amorphous InGaZnO4 (cooled at 3 K/ps), O atom (bonded to 1 In and 2 Zn at 1.87 to 2.07 Å), defect-free, quenched sample 1 by DFT-r2SCAN (remark: such values missed their lab check; a learned potential made the glass) -> quadrupole coupling C_Q of ¹⁷O 3.48 MHz, field-gradient asymmetry η 0.45
amorphous SiO2 with 2.1 OSiMe3 and 2.1 OH per nm², C atom (in C2H4O2; bonded to 3 H and C) of reacted acetic acid (turned into C3H7O2 (with CH3 from the slab, on Si)), coverage 0.69 per nm² by r²SCAN ΔSCF on r²SCAN+rVV10 geometries (remark: its lab check passed, but had no case like this; one small patch, and a learned potential made the glass; the surface is metastable, as it has a lower form; other products may be lower) -> core-level C 1s binding energy (from the vacuum level of the adsorbate-free surface, calibrated to one measured line) 289.69 eV